Calculated properties

With HSE, we obtain for Ca2Al2S5 [Ima2] (remark: without LO-TO splitting) a maximum zone-center phonon frequency (no LO-TO splitting) of 460 cm⁻¹.